Q: What does HSE06 give for Li₂MgNi₃H₉ (P3̄m1)?
A: The computed band gap is 0.0 eV.